clean Mo(110) surface, full inhibitor layer of (dimethylamino)dimethyl(3,3,3-trifluoropropyl)silane (bound by SiMe2(C2H4CF3)(NMe2) → SiC7H15NF3* + ½ H2), A = 1.54 nm², θ = 2.0 molecules nm⁻²
functional: rev-vdW-DF2//r²SCAN+rVV10
remark: r2SCAN+rVV10 missed its lab check on layers' densities and losses
average ΔE of reaction per molecule: -1.28 eV

bare (100) face of TiN, inhibitor layer of iodoethane (bound by EtI → C2H5* + I*), A = 1.78 nm², θ = 0.6 molecules nm⁻²
functional: r²SCAN+rVV10
remark: its electronic state is in doubt
workfunction: 3.80 eV